First-principles data

According to DD-RSH-CAM, Sc on B's site in BN (F-43m) has a shortest Sc–N separation, defect charge +1 of 1.86 Å, an off-center displacement of Sc (charge state +1) of 0.16 Å, a shortest Sc–N separation, defect charge 0 of 1.87 Å and an off-center displacement of Sc (charge state 0) of 0.02 Å.